Computed values

HISS predicts that the (010) surface of GaAlPSb [Cm] (10.2 Å film) has a computed band gap of 1.61 eV. PBEsol gives the neutral point defect B_i in Pd12AgSn3 [P4/mmm, tetragonal] (32-atom cell, μi = μi(pure element)) a defect formation energy of -0.50 eV. SevenNet-l3i5 (machine-learned potential) predicts that Ag4Cd2SnPbTe8 [Amm2, orthorhombic] has a shear modulus (Hill average) of 9.45 GPa, a Young's modulus (Hill average) of 25.81 GPa, a highest zone-centre vibration of the computed cell of 161.5 cm⁻¹, an energy of mixing from Ag2CdSnTe4 and Ag2CdPbTe4 in the I-42m structure of 1.777 meV/atom, a Poisson's ratio (Hill average) of 0.365 and a longitudinal speed of sound in a polycrystal of 2.766 km/s. HSE06 predicts that the neutral point defect Ge_Si (site 3 of 8) in GeSi8C [Cm, monoclinic] (60-atom cell, μi = μi(pure element)) (remark: doubtful: it includes the strain energy of another functional's geometry) has a defect formation energy of 0.10 eV. LAK predicts that Pb7GaSn [P312, trigonal] (remark: doubtful) has an energy of mixing from Pb7Sn2 and Pb7Ga2 in the P-31m structure of -8.466 meV/atom. PET-OMat-S (machine-learned potential) gives Ba2PtAs2 [C2/m, monoclinic] an energy of formation of -0.98 eV/atom. r²SCAN gives Sn2Si6C7Ge [Cm, monoclinic] a lattice constant a of 22.43 Å, a lattice constant b of 3.274 Å and a lattice constant c of 5.751 Å. HSE06 gives a (0 0 1)-oriented surface of Co5Se8 [F-43m, cubic] (14.5 Å thick film) a density of states within about 0.2 eV of the Fermi level of 0.232 states/eV per atom. HSE12 predicts that a (100) film of Ir2CoNi (about 7 Å thick, with Fe for the outermost Co) has a largest spin moment on one atom of 3.594 μB. SevenNet-0 (machine-learned potential) predicts that the point defect Ta_Ti in LiNbO3-type ZnTiO3 (1-in-14 replacement) has a substitution energy of 0.17 eV. PET-OMat-S+D3(BJ) (machine-learned potential) predicts that the point defect As_Si in rutile-type SiO2 (1-in-8 replacement) has a substitution energy of 6.80 eV. MN12-SX gives Ag2SiSTe2 [Cmc2_1, orthorhombic] an onset of strong absorption (10 per μm) of 2.391 eV, a reflectance at 589 nm of 29.81 %, a refractive index at 589 nm of 3.404, an extinction coefficient at 589 nm of 0.055, a refractive index at 193 nm of 2.103 and an extinction coefficient at 193 nm of 1.827.